amorphous InGaZnO4, Zn atom (bonded to 4 O; 3.46 Å from the defect) at an O vacancy (charge +2; the missing O was bonded to 2 In and 2 Zn; nearest metals Zn at 2.2 Å, In at 2.4 Å, In at 2.4 Å, Ga at 3.0 Å and Zn at 3.5 Å) by r2SCAN (remark: not checked against measurements; a learned potential made the glass; includes a lasting rearrangement of the glass; without the cell's charged background, about 0.2 eV higher per unit of positive charge; with the core hole its sign may differ) => initial-state Zn 1s core-level binding energy shift relative to the Zn average in the defect-free film 0.27 eV, initial-state chemical shift of the Zn 1s XPS binding energy from the same atom's defect-free value -0.08 eV
amorphous indium zinc oxide with an atomic In:Zn ratio of 1:3, Zn atom (neighbours O at 1.94, 1.98 and 2.04 Å; H at 1.72 Å; nearest metal Zn at 2.60 Å; 1.72 Å from the defect) at interstitial H (charge -1; as H on metal; nearest metals Zn at 1.7 Å, Zn at 1.8 Å, Zn at 2.5 Å, Zn at 2.6 Å and Zn at 3.0 Å) by r2SCAN (remark: not checked against measurements; a learned potential made the glass; usually not the lowest form at this charge; includes a lasting rearrangement of the glass; without the cell's charged background, about 0.2 eV higher per unit of positive charge; with the core hole its sign may differ) => initial-state Zn 1s core-level binding energy shift relative to the Zn average in the defect-free film 0.80 eV, initial-state chemical shift of the Zn 1s XPS binding energy from the same atom's defect-free value -0.40 eV